PBEsol gives YThB5 (#14) a mean linear thermal expansion at 300 K in the full quasi-harmonic approximation by PBEsol of 5.7 10⁻⁶/K and a share of the positive part of the expansion at 300 K that modes with a negative Grüneisen parameter cancel, by PBEsol of 0.00 %.
PBEsol gives FeCoB2 (#26) a mean linear thermal expansion at 300 K in the full quasi-harmonic approximation by PBEsol of 7.0 10⁻⁶/K and a share of the positive part of the expansion at 300 K that modes with a negative Grüneisen parameter cancel, by PBEsol of 0.00 %.